Calculated properties

otherwise clean InAs(110), reaction Al(CH3)2* → AlCH3* + CH3* (decomposition of an adsorbed fragment; the group's CH3 moves to a surface In atom that is bonded to its site, and its Al atom bonds to a surface As atom that is two bonds from its site) at two bonded surface atoms (In-CH3 and As-Al(CH3)2), 1.57 nm² cell by transition-state theory on r²SCAN+rVV10 (remark: this method missed its lab check on barriers; the surface rearranged as it relaxed) -> base-10 logarithm of the rate constant (s⁻¹) at 400 °C, with the start of the path as the reference state 6.0, base-10 logarithm of the rate constant (s⁻¹) at 550 °C, with the start of the path as the reference state 7.2, base-10 logarithm of the rate constant (s⁻¹) at 700 °C, with the start of the path as the reference state 8.0
chlorine-passivated (2×1) reconstruction of the germanium (001) surface, outside the reaction site, reaction SbH3(g) → SbH2* + H* (dissociative adsorption) at the two atoms of one dimer (bare Ge and bare Ge), surface supercell of 2.56 nm² by transition-state theory on r²SCAN+rVV10 (remark: this method missed its lab check on barriers) -> log₁₀ of the first-order rate constant for reaction from the adsorbed state, in s⁻¹, at 300 °C 6.9, log₁₀ of the first-order rate constant for reaction from the adsorbed state, in s⁻¹, at 400 °C 7.8, log₁₀ of the first-order rate constant for reaction from the adsorbed state, in s⁻¹, at 500 °C 8.4
α-cristobalite SiO2(101) surface with 4.9 single silanol groups/nm², reaction O-H* + SnEt4 → O-SnEt3* + C2H6 (first ligand exchange), simulation cell of area 1.63 nm² by transition-state theory on HSE06-D3(BJ)//r²SCAN+rVV10 with a ωB97M-V cluster correction (remark: r2SCAN+rVV10 missed its lab check on barriers) -> log10 of the first-order rate constant in s⁻¹ for barrier crossing from the adsorbed state at 100 °C -2.3, log10 of the first-order rate constant in s⁻¹ for barrier crossing from the adsorbed state at 200 °C 0.8, log10 of the first-order rate constant in s⁻¹ for barrier crossing from the adsorbed state at 300 °C 2.9, log10 of the first-order rate constant in s⁻¹ for barrier crossing from the adsorbed state at 400 °C 4.3
hydroxylated rutile SnO2(110) (4.7 terminal OH nm⁻², 4.7 bridging OH nm⁻²), reaction O-H* + O-SnMe3* → (O)2SnMe2* + CH4 (later ligand exchange; following O-H* + SnMe4 → O-SnMe3* + CH4; the grafted Sn is bonded to one O of the surface), surface supercell of 1.29 nm² by transition-state theory on RPBE//r²SCAN+rVV10 (remark: r2SCAN+rVV10 missed its lab check on barriers; sensitive to the slab's thickness) -> log10 of k in 1/s for the activated step at a temperature of 100 °C -1.2, log10 of k in 1/s for the activated step at a temperature of 200 °C 1.7, log10 of k in 1/s for the activated step at a temperature of 300 °C 3.5, log10 of k in 1/s for the activated step at a temperature of 400 °C 4.8
clean Si(001)-2×1 with −1.5% in-plane biaxial strain, reaction Ga (adatom) + Si (top layer) → Ga (top layer) + Si (adatom) (an adatom's exchange into the top layer), surface supercell of 2.29 nm² by transition-state theory on HSE06-D3(BJ)//r²SCAN+rVV10 (remark: not checked against measurements; its electronic state is in doubt) -> log10 of k in 1/s for the activated step at a temperature of 400 °C -0.2, log10 of k in 1/s for the activated step at a temperature of 600 °C 2.8, log10 of k in 1/s for the activated step at a temperature of 800 °C 4.7, log10 of k in 1/s for the activated step at a temperature of 1000 °C 6.0
HfF4(100), ligand transfer F* + Ga(CH3)3 → CH3* + GaF(CH3)2, which hands CH3 to a top Hf atom (originally bonded to 6 F), 1.52 nm² cell by transition-state theory on ωB97M-V//r²SCAN+rVV10 (remark: r2SCAN+rVV10 missed its lab check on barriers; a lower path may exist; the products lie above the transition state) -> log10 of the first-order rate constant in s⁻¹ for reaction of the adsorbed reactant at 150 °C 11.2, log10 of the first-order rate constant in s⁻¹ for reaction of the adsorbed reactant at 250 °C 11.4, log10 of the first-order rate constant in s⁻¹ for reaction of the adsorbed reactant at 350 °C 11.5
otherwise clean AlAs(110), reaction CH3* → CH2* + H* (decomposition of an adsorbed fragment; the group's H moves to a surface Al atom that is two bonds from its site, and its C atom bonds to a surface As atom that is bonded to its site) at two bonded surface atoms (Al-CH3 and As-H), 1.36 nm² cell by transition-state theory on rev-vdW-DF2//r²SCAN+rVV10 (remark: r2SCAN+rVV10 missed its lab check on barriers) -> decimal log of the per-second rate constant for surmounting the reaction barrier at 400 °C -7.9, decimal log of the per-second rate constant for surmounting the reaction barrier at 550 °C -4.2, decimal log of the per-second rate constant for surmounting the reaction barrier at 700 °C -1.6
β-Si3N4(0001) surface with 6.0 Si-H and 6.0 NH groups per nm², etch step (*N)2(*NH)SiH + HF(g) + HF(g) → (*N)2SiHF···*NH2 + HF(g) (HF adding across the Si-N back bond (to *NH), with a second HF as the proton's relay), in-plane cell area of 1.50 nm² by transition-state theory on HSE06-D3(BJ)//r²SCAN+rVV10 (remark: r2SCAN+rVV10 missed its lab check on barriers; the products lie above the transition state) -> base-10 logarithm of the first-order rate constant in s⁻¹ for reaction of the adsorbed reactant at 25 °C 0.1, base-10 logarithm of the first-order rate constant in s⁻¹ for reaction of the adsorbed reactant at 250 °C 5.1, base-10 logarithm of the first-order rate constant in s⁻¹ for reaction of the adsorbed reactant at 600 °C 7.7
F-covered Re(0001) (3.8 F atoms per nm² on the terrace), etch step *ReF4 + *F → ReF5(g) (the Re is an adatom, and takes F from the terrace), cell area 1.05 nm² by transition-state theory on rev-vdW-DF2//r²SCAN+rVV10 (remark: not checked against measurements; the products lie above the transition state) -> log10 of the rate constant of the barrier-crossing step at 25 °C, with k in s⁻¹ -2.9, log10 of the rate constant of the barrier-crossing step at 250 °C, with k in s⁻¹ 3.5, log10 of the rate constant of the barrier-crossing step at 600 °C, with k in s⁻¹ 6.9
otherwise H-covered InN(0001), reaction InCH3(g) + NH2* → NH(InH(CH3))* (insertion in a surface bond) at a surface In atom, H on three top atoms in four, a neighbouring In bears H, 1.30 nm² cell by transition-state theory on RPBE//r²SCAN+rVV10 (remark: not checked against measurements; a higher saddle may lie on the way; the path was followed in a higher electronic state; the surface rearranged as it relaxed) -> log₁₀ of the first-order rate constant for reaction from the adsorbed state, in s⁻¹, at 400 °C -2.4, log₁₀ of the first-order rate constant for reaction from the adsorbed state, in s⁻¹, at 550 °C 0.4, log₁₀ of the first-order rate constant for reaction from the adsorbed state, in s⁻¹, at 700 °C 2.4
hexagonal (wurtzite) ZnO(0001), hydroxylated with 5.6 bridging OH per nm², reaction O-H* + O-ZnMe* → (O)2Zn* + CH4 (later ligand exchange; following O-H* + ZnMe2 → O-ZnMe* + CH4; the grafted Zn is bonded to one O and one OH of the surface), simulation cell of area 1.08 nm² by transition-state theory on RPBE//r²SCAN+rVV10 (remark: r2SCAN+rVV10 missed its lab check on barriers; may be largely strain; the polar slab has an unscreened field) -> decimal log of the per-second rate constant for surmounting the reaction barrier at 100 °C -9.1, decimal log of the per-second rate constant for surmounting the reaction barrier at 200 °C -4.7, decimal log of the per-second rate constant for surmounting the reaction barrier at 300 °C -1.8, decimal log of the per-second rate constant for surmounting the reaction barrier at 400 °C 0.2
bare a-Al2O3 slab, ligand transfer O* + COF2 → O-COF* + F*, which hands F to a top Al atom (originally bonded to 3 O), cell area 1.11 nm² by transition-state theory on HSE06-D3(BJ)//r²SCAN+rVV10 (remark: not checked against measurements; a higher saddle may lie on the way; one patch of a glass that a learned potential made; the saddle covers only a later part of the step) -> log10 of the first-order rate constant in s⁻¹ for reaction of the adsorbed reactant at 150 °C 7.4, log10 of the first-order rate constant in s⁻¹ for reaction of the adsorbed reactant at 250 °C 8.3, log10 of the first-order rate constant in s⁻¹ for reaction of the adsorbed reactant at 350 °C 9.0
adatom-reconstructed clean Si(111)-2×2, reaction Ga(C2H5)3(g) → Ga(C2H5)2* + C2H5* (dissociative adsorption; Ga(C2H5)2 goes to the Si rest atom and C2H5 to the Si adatom) at an adatom and the nearest rest atom (bare Si and bare Si), surface supercell of 1.54 nm² by transition-state theory on r²SCAN+rVV10 (remark: this method missed its lab check on barriers) -> log₁₀ of the first-order rate constant for reaction from the adsorbed state, in s⁻¹, at 400 °C 11.1, log₁₀ of the first-order rate constant for reaction from the adsorbed state, in s⁻¹, at 600 °C 11.5, log₁₀ of the first-order rate constant for reaction from the adsorbed state, in s⁻¹, at 800 °C 11.7, log₁₀ of the first-order rate constant for reaction from the adsorbed state, in s⁻¹, at 1000 °C 11.9
bare cubic TaN(100), distorted, reaction MoO2Cl2 → MoO2Cl* + Cl* (dissociative adsorption), surface supercell of 1.54 nm² by transition-state theory on r²SCAN+rVV10 (remark: this method missed its lab check on barriers; its electronic state is in doubt; other bonds change too; the ideal slab's distortion is peculiar to this cell; the saddle may be that of another motion) -> log₁₀ of the first-order rate constant for reaction from the adsorbed state, in s⁻¹, at 100 °C -1.4, log₁₀ of the first-order rate constant for reaction from the adsorbed state, in s⁻¹, at 200 °C 1.5, log₁₀ of the first-order rate constant for reaction from the adsorbed state, in s⁻¹, at 300 °C 3.5, log₁₀ of the first-order rate constant for reaction from the adsorbed state, in s⁻¹, at 400 °C 4.8
hydroxylated monoclinic ZrO2(-111), with 2.3 terminal OH, 2.3 bridging OH and 2.3 H2O per nm², reaction O-H* + TiCl4 → O-TiCl3* + HCl (first ligand exchange), simulation cell of area 1.33 nm² by transition-state theory on HSE06-D3(BJ)//r²SCAN+rVV10 (remark: r2SCAN+rVV10 missed its lab check on barriers; a lower path may exist; other bonds change too) -> log10 of the first-order rate constant in s⁻¹ for barrier crossing from the adsorbed state at 100 °C 0.9, log10 of the first-order rate constant in s⁻¹ for barrier crossing from the adsorbed state at 200 °C 3.4, log10 of the first-order rate constant in s⁻¹ for barrier crossing from the adsorbed state at 300 °C 5.0, log10 of the first-order rate constant in s⁻¹ for barrier crossing from the adsorbed state at 400 °C 6.1
otherwise bare GaN(10-10) surface under +1.5% biaxial strain, reaction H* + H* → H2(g) (recombinative desorption) at two bonded surface atoms (Ga-H and N-H), surface supercell of 1.35 nm² by transition-state theory on r²SCAN+rVV10 (remark: this method missed its lab check on barriers) -> log10 of k in 1/s for the activated step at a temperature of 700 °C 1.5, log10 of k in 1/s for the activated step at a temperature of 900 °C 3.5, log10 of k in 1/s for the activated step at a temperature of 1100 °C 5.0
amorphous InGaZnO4 surface with 6.9 OH groups per square nanometer, reaction O-H* + HfCp(NMe2)3 → O-Hf(C5H5)(NMe2)2* + HNMe2 (first ligand exchange), simulation cell of area 1.16 nm² by transition-state theory on HSE06-D3(BJ)//r²SCAN+rVV10 (remark: r2SCAN+rVV10 missed its lab check on barriers; a barrierless path may exist; a higher saddle may lie on the way; one patch of a glass that a learned potential made) -> log10 of the first-order rate constant in s⁻¹ for barrier crossing from the adsorbed state at 100 °C -4.6, log10 of the first-order rate constant in s⁻¹ for barrier crossing from the adsorbed state at 200 °C -1.3, log10 of the first-order rate constant in s⁻¹ for barrier crossing from the adsorbed state at 300 °C 0.8, log10 of the first-order rate constant in s⁻¹ for barrier crossing from the adsorbed state at 400 °C 2.3
Cl/Si0.5Ge0.5(100)-(2×1) at a coverage of one Cl on each dimer atom, etch step (*Ge)GeCl3 → *GeCl + GeCl2(g) (GeCl2 leaving; once the site has reacted with 2 HCl), Ge with initial-state bonds to Cl at 2.15, 2.15 and 2.16 Å and to Ge at 2.49 Å, 2.15 Å and 2.49 Å bonds cleaving, in a 1.22 nm² cell by transition-state theory on HSE06-D3(BJ)//r²SCAN+rVV10 (remark: r2SCAN+rVV10 missed its lab check on barriers; includes the strain of a crowded layer; one random arrangement of the alloy) -> log (base 10) of the elementary rate constant for barrier crossing, in 1/s, at a temperature of 25 °C -4.4, log (base 10) of the elementary rate constant for barrier crossing, in 1/s, at a temperature of 250 °C 3.3, log (base 10) of the elementary rate constant for barrier crossing, in 1/s, at a temperature of 600 °C 7.3
AlN(0001) with co-adsorbed H on surrounding sites, reaction C2H5* → H* + C2H4(g) (β-hydride elimination; the group's β H atom goes to a surface Al atom that is two bonds from its site) at two neighbouring top atoms (Al-C2H5 and Al-H), θ_H = 0.75 ML, cell area 1.00 nm² by transition-state theory on r²SCAN+rVV10 (remark: not checked against measurements; the products lie above the transition state) -> log10 of k in 1/s for the activated step at a temperature of 1100 °C 10.1, log10 of k in 1/s for the activated step at a temperature of 1350 °C 10.7, log10 of k in 1/s for the activated step at a temperature of 1600 °C 11.1
(111) surface of CaF2, ligand transfer F* + Sn(acac)2 → acac* + SnF(acac), which hands acac to a top Ca atom (originally bonded to 7 F), cell area 1.52 nm² by transition-state theory on r²SCAN+rVV10 (remark: this method missed its lab check on barriers; a higher saddle may lie on the way; a lower path may exist; the products lie above the transition state) -> log10 of the first-order rate constant in s⁻¹ for reaction of the adsorbed reactant at 150 °C 2.9, log10 of the first-order rate constant in s⁻¹ for reaction of the adsorbed reactant at 250 °C 4.7, log10 of the first-order rate constant in s⁻¹ for reaction of the adsorbed reactant at 350 °C 5.9
monoclinic HfO2(-111) hydroxylated to 2.3 terminal OH/nm² and 2.3 bridging OH/nm², reaction O-H* + GeBr4 → O-GeBr3* + HBr (first ligand exchange), simulation cell of area 1.31 nm² by transition-state theory on rev-vdW-DF2//r²SCAN+rVV10 (remark: r2SCAN+rVV10 missed its lab check on barriers; other bonds change too; the products lie above the transition state) -> base-10 logarithm of the rate constant (in s⁻¹) for surmounting the barrier from an intermediate at 400 °C 9.0
bare bixbyite In2O3(111), etch step Br2(g) → Br (on 1 O) + Br (on 2 In) (Br2 breaking its Br-Br bond), 1.78 nm² cell by transition-state theory on HSE06-D3(BJ)//r²SCAN+rVV10 (remark: not checked against measurements; a barrierless path may exist; a lower path may exist) -> base-10 logarithm of the first-order rate constant in s⁻¹ for reaction of the adsorbed reactant at 25 °C 9.2, base-10 logarithm of the first-order rate constant in s⁻¹ for reaction of the adsorbed reactant at 250 °C 10.6, base-10 logarithm of the first-order rate constant in s⁻¹ for reaction of the adsorbed reactant at 600 °C 11.3
clean (110) surface of RuO2, reaction ZnEt2 → ZnEt* + Et* (dissociative adsorption), surface supercell of 1.18 nm² by transition-state theory on rev-vdW-DF2//r²SCAN+rVV10 (remark: r2SCAN+rVV10 missed its lab check on barriers; a lower path may exist; its electronic state is in doubt; r2SCAN+rVV10's magnetism here may be an artefact) -> log₁₀ of the first-order rate constant for reaction from the adsorbed state, in s⁻¹, at 100 °C 9.1, log₁₀ of the first-order rate constant for reaction from the adsorbed state, in s⁻¹, at 200 °C 9.7, log₁₀ of the first-order rate constant for reaction from the adsorbed state, in s⁻¹, at 300 °C 10.0, log₁₀ of the first-order rate constant for reaction from the adsorbed state, in s⁻¹, at 400 °C 10.3
bare Cu(110), reaction ZnEt2 → ZnEt* + Et* (dissociative adsorption), 1.08 nm² cell by transition-state theory on r²SCAN+rVV10 (remark: this method missed its lab check on barriers) -> log₁₀ of the first-order rate constant for reaction from the adsorbed state, in s⁻¹, at 100 °C 10.8, log₁₀ of the first-order rate constant for reaction from the adsorbed state, in s⁻¹, at 200 °C 11.2, log₁₀ of the first-order rate constant for reaction from the adsorbed state, in s⁻¹, at 300 °C 11.5, log₁₀ of the first-order rate constant for reaction from the adsorbed state, in s⁻¹, at 400 °C 11.7